* α-cristobalite SiO₂(101) with 4.9 Q3 silanols (single Si-OH) per nm², reaction O-H* + Ir(MeCp)(chd) → O-Ir(chd)* + MeCpH (first ligand exchange; chd = 1,3-cyclohexadiene), 1.63 nm² surface cell: HSE06-D3(BJ)//r2SCAN+rVV10 (remark: r2SCAN+rVV10 missed its lab check on barriers) activation barrier (from the adsorbed state) 1.75 eV, transition-state energy (relative to the separated reactants) 0.74 eV, reverse barrier (from the adsorbed products) 0.59 eV, overall barrier (largest rise from any state to a later one, desorption included) 2.58 eV
* adsorbate-free Si(001)-(2×1) strained biaxially by −3.0% in the surface plane, reaction SiHCl3(g) → SiHCl2* + Cl* (dissociative adsorption; the two halves go to the two atoms of one dimer) at whichever two nearby dimer atoms give the lowest path (bare Si and bare Si), 2.22 nm² surface cell: RPBE//r2SCAN+rVV10 (remark: r2SCAN+rVV10 missed its lab check on barriers) activation barrier (from the adsorbed state) 0.29 eV, transition-state energy (relative to the separated reactants) 0.46 eV, reverse barrier 1.86 eV, overall barrier (largest rise from any state to a later one) 0.46 eV
* NH₂/NH-terminated a-Si₃N₄ (4.3 NH₂ nm⁻², 4.3 NH nm⁻²), etch step (*N)3SiF + HF(g) → (*N)2SiF2 + *NH (HF breaking the Si-N back bond), Si center, neighbors before reaction F (1.60 Å), N (1.73 Å), N (1.76 Å) and N (1.78 Å), scission of the 1.78 Å bond, 1.16 nm² cell: r2SCAN+rVV10 (remark: this method missed its lab check on barriers; its edge-sharing tetrahedra may be unusually reactive; one patch of a glass that a learned potential made; one site of one small amorphous model; the surface is metastable, as it has a lower form) activation barrier (from the adsorbed state) 1.18 eV, transition-state energy (relative to the separated reactants) 0.38 eV, reverse barrier 2.46 eV
* otherwise H-covered Si(001)-2×1, reaction GeH3* → GeH* + H2(g) (elimination from an adsorbed fragment; the group's H leaves with one of its own H atoms) at the two atoms of one dimer (Ge-GeH3 and Ge-H), 2.36 nm² cell: ωB97M-V//r2SCAN+rVV10 (remark: not checked against measurements; a lower path may exist) activation barrier 2.01 eV, reverse barrier (from the adsorbed products) 0.67 eV